Calculated properties

We ran HSE06 ΔSCF on r2SCAN geometries on an interstitial carbon atom next to a substitutional tin atom in Si (charge 0, atom: Sn with 4 Si at 2.55 to 2.67 Å, part of the defect) (remark: such values missed their lab check, which had only other elements; one k-point can split like atoms by about 0.3 eV) and found that its ΔE_B(Sn 3d) relative to Sn_Si (q = 0) is 0.24 eV.
When near-interface W_In plus H in an a-HfO2/a-In3GaZn2O8 stack (3.0 Å deep in a-In3GaZn2O8, measured from interface 1) is calculated with HSE06 (remark: one site in one model), the total spin magnetic moment (q = +1) is 1 μ_B and the Hirshfeld spin moment of the W atom carrying the most spin, charge state +1 is 0.77 μ_B.
When gaseous SiMe3(NEt2) (name: (diethylamino)trimethylsilane) is calculated with ωB97M-V without VV10//ωB97X-D3(BJ) (remark: not checked against measurements), the average static electronic dipole polarizability is 18.1 Å3.
When diffusion of interstitial iron in orthorhombic HfO2 [#29] (path: the lowest for long-range travel along one line, charge 0) is calculated with r2SCAN (remark: the supercell may bias an open shell's anisotropy; not checked against measurements), the strain derivative of the migration barrier for biaxial strain in the (001) plane (tensile positive) is -71 meV/% and the strain sensitivity of the diffusion (migration) barrier, ∂E_m/∂ε, uniaxial stress along [100], tension positive is -55 meV/%.
We ran r2SCAN+rVV10//rev-vdW-DF2 on Al(CH3)2F adsorbed on Al/Ni-terminated NiAl(110) (remark: the same calculation in rev-vdW-DF2 missed its lab check) and found that its energy of adsorption (negative = exothermic) is -1.47 eV and its formation energy (reference phases: Al(s), CH4(g), HF(g), H2(g)) is -1.47 eV.
We ran r2SCAN on an O atom (bonded to 1 Ga and 3 Zn; 3.22 Å from the defect) at interstitial H (charge +1; as a hydroxyl; nearest metals Ga at 2.3 Å, Zn at 2.4 Å, Zn at 2.6 Å, In at 2.8 Å and In at 2.8 Å) in non-crystalline InGaZnO4 (remark: not checked against measurements; a learned potential made the glass; includes a lasting rearrangement of the glass; without the cell's charged background, about 0.2 eV higher per unit of positive charge; with the core hole its sign may differ) and found that its initial-state ΔBE(O 1s) vs. the O mean in the defect-free film is 0.32 eV and its initial-state contribution to the O 1s binding energy shift, referenced to the same atom with no defect present is -0.14 eV.
We ran r2SCAN+rVV10 on MoO2Cl2 adsorbed on a full inhibitor layer of acetylacetone (enol) (bound by Hacac → C5H7O2* + H*; 2.6 per nm²), less one molecule per cell, on bare C54-TiSi2(001) (1.57 nm² cell) (remark: the slab has a lower form) and found that its nearest-neighbor distance from the molecule's Mo to surface Si is 2.60 Å, its nearest-neighbor distance from the molecule's Cl to surface Ti is 2.37 Å, its nearest-neighbor distance from the molecule's O to surface Ti is 1.81 Å, its precursor Mo height relative to the top of the undisturbed layer (highest heavy atom) is -1.7 Å and its net molecular charge in the adsorbed state (Bader partitioning) is -1.38 e.
When an O atom (bonded to 1 Ga and 3 Zn; 3.55 Å from the defect) at interstitial H (charge -1; as H on metal; nearest metals Ga at 1.6 Å, Ga at 2.3 Å, Zn at 2.6 Å, Zn at 3.1 Å and Zn at 3.3 Å) in amorphous In-Ga-Zn oxide (In:Ga:Zn = 1:3:6) is calculated with LAK on r2SCAN geometries (remark: such values missed their lab check; a learned potential made the glass; usually not the lowest form at this charge), the oxygen-17 quadrupolar coupling C_Q is 1.21 MHz.
We ran ωB97M-V/SMD//B3LYP-D4 on the first intermediate in the aqueous cleavage of the Sc-N bond of Sc(OH)2(H2O)-NHSc(OH)2(H2O) (a cluster model of ScN) by H2O2 (keeping its O-O bond) (3 further explicit waters, etchant at 1 mol/L, a path on which the metal first binds the new group; at this point: with the bond whole and a new group other than water on the metal) and found that its Wiberg bond index of the Sc–N bond to the leaving group is 0.48, its intrinsic atomic orbital (IAO) charge on the Sc center is 1.37 e and its leaving-nitrogen IAO charge is -1.01 e.
When polar orthorhombic (Pca21) Hf0.5Zr0.5O2 with Ga on 6.25% of the cation sites and Ta on 6.25% of the cation sites (stress-free, one quasi-random Hf14Zr14Ga2Ta2O64 cell, lowest unconstrained path found for polarization reversal in 32 formula units) is calculated with r2SCAN+rVV10 (remark: not checked against measurements), the polarization switching barrier is 29.2 meV per formula unit.
When an In atom (neighbours O at 2.06, 2.09, 2.15, 2.15 and 2.30 Å; nearest metal In at 3.38 Å; 4.75 Å from the defect) at an O vacancy (charge +1; the missing O was bonded to 3 In; nearest metals In at 1.5 Å, In at 1.9 Å, In at 3.4 Å, Zn at 3.5 Å and In at 3.5 Å) in amorphous In-Zn-O with In:Zn = 2:1 is calculated with HSE06 on r2SCAN geometries (remark: not checked against measurements; a learned potential made the glass; it may ionize in a larger cell; this method's Ga and In couplings were 30 to 70% too small in two measured radicals; the isotropic part lacks core polarization; this form is never the stable one in HSE06), the ¹¹⁵In isotropic hyperfine coupling constant is 147 MHz, the smallest-magnitude principal value of the ¹¹⁵In hyperfine tensor is 144 MHz, the ¹¹⁵In hyperfine interaction along the principal axis of second-strongest coupling is 145 MHz and the largest-magnitude principal value of the ¹¹⁵In hyperfine tensor is 153 MHz.
When CoCl2 adsorbed on Co/Si-terminated CoSi2(110) is calculated with rev-vdW-DF2 (remark: this method missed its lab check), the energy of adsorption (negative = exothermic) is -3.52 eV and the ΔE_f (vs. Co(s), HCl(g), H2(g)) is -2.02 eV.
We ran rev-vdW-DF2 on the reaction Mo(C6H6)* → Mo(cyclo[CCHCHCHCHCH])* + H* on Mo(110) and found that its stretched C-H bond length in the TS geometry (bond breaking) is 1.68 Å, its modulus of the imaginary harmonic frequency of the transition structure on a rigid slab is 1084 cm-1, its Q_ads^TS (Bader, net) is -1.30 e and its zero-point energy correction to the forward activation energy is -0.18 eV.
When single-atom Zn adsorbate on the Cu(111) facet is calculated with RPBE//rev-vdW-DF2 (remark: the same calculation in rev-vdW-DF2 missed its lab check), the energy of adsorption (negative = exothermic) is -0.68 eV and the E_f vs. bulk Zn is 0.05 eV.
We ran r2SCAN+rVV10 on a slab model of the antipolar orthorhombic Pbca Hf0.5Zr0.5O2 (211) surface (free-standing, 5 cation layers) (indexed with a = 10.0 Å, b = 5.2 Å, c = 5.1 Å, alternating Hf/Zr layers, coverage of 8 H2O per 90 Å² surface cell on each side) (remark: not checked against measurements) and found that its energy with respect to the bulk monoclinic (P21/c) phase and isolated H2O at 0 K is -46.6 meV per cation and its parent-crystal ΔE vs. bulk monoclinic (P21/c) is 21.6 meV per cation.
When a Zn atom (neighbours O at 1.85, 1.92 and 2.02 Å; H at 1.65 Å; nearest metal Zn at 2.85 Å; 1.65 Å from the defect) at interstitial H (charge 0; as H on metal; nearest metals Zn at 1.6 Å, Zn at 2.1 Å, Zn at 2.8 Å, Zn at 3.2 Å and In at 3.3 Å) in amorphous In-Ga-Zn oxide (In:Ga:Zn = 1:1:2) is calculated with r2SCAN (remark: a learned potential made the glass; the structure isn't a minimum in HSE06; this form is never the stable one in HSE06), the atomic s spin population ρ_s in the PAW sphere is 0.001 electrons, the p-electron spin moment of the atom within its PAW sphere is 0.017 electrons and the d-projected spin population within the atomic PAW sphere is 0.109 electrons.